Simulation summary

With DFT (r2SCAN), we obtain for LiNbO3-type magnesium metatitanate (R3c) a thermal pressure at 300 K (a) of 4.2 MPa/K, a thermal pressure at 300 K (b) of 4.2 MPa/K and a thermal pressure at 300 K (c) of 3.5 MPa/K. With DFT (r2SCAN), we obtain for NaSr4Sb3O12 (P21/c) a vibrational free energy (50 K) of 59 meV/atom, a vibrational free energy (100 K) of 57 meV/atom, a vibrational free energy (200 K) of 46 meV/atom, a vibrational free energy (298 K) of 27 meV/atom, a vibrational free energy (600 K) of -70 meV/atom and a vibrational free energy (1000 K) of -254 meV/atom. Calculations on free carriers (electrons) in matlockite-type strontium chlorofluoride with HSE06 + SOC yield a Seebeck coefficient at 300 K (doping 1e+18 per cm³) of -420 μV/K, a Seebeck coefficient at 300 K (doping 1e+19 per cm³) of -228 μV/K and a Seebeck coefficient at 300 K (doping 1e+20 per cm³) of -76 μV/K. With r2SCAN + SOC, we obtain for hole transport in thallium fluoroberyllate (Tl$_{2}$BeF$_{4}$) (Pnma) (remark: The holes are so heavy that they may hop rather than move in bands, which the calculation assumes) a highest power factor over relaxation time (300 K) of 13 ×10¹⁰ W/(m K² s), a highest power factor over relaxation time (600 K) of 14 ×10¹⁰ W/(m K² s) and a highest power factor over relaxation time (900 K) of 14 ×10¹⁰ W/(m K² s). Calculations on MnCaSbO$_{6}$ (P$\bar{3}$1c) with r2SCAN+U yield a mean phonon frequency of 359 cm-1, a Debye temperature of the mean phonon frequency of 690 K, a widest phonon gap of 85 cm-1, a zero point energy of 66.8 meV/atom and an isochoric specific heat at 298 K of 0.547 J/(g K). Calculations on electrons in Pd(NO3)2 (P21/c) with r2SCAN + SOC (remark: The electrons are so heavy that they may hop rather than move in bands, which the calculation assumes) yield a Seebeck coefficient at 900 K (doping 1e+18 per cm³) of -842 μV/K, a Seebeck coefficient at 900 K (doping 1e+19 per cm³) of -649 μV/K, a Seebeck coefficient at 900 K (doping 1e+20 per cm³) of -450 μV/K and a Seebeck coefficient at 900 K (doping 1e+21 per cm³) of -249 μV/K. With DFT (r2SCAN), we obtain for ZnAsF$_{7}$ (Imma) a nearest neighbours (As–F) of 1.70 Å and a nearest neighbours (Zn–F) of 1.88 Å. Calculations on half-Heusler SnCoTa (calculated at 300 K) with DFT (r2SCAN) yield a frequency below which heat is carried (50%) of 88 cm-1 and a frequency below which heat is carried (90%) of 152 cm-1.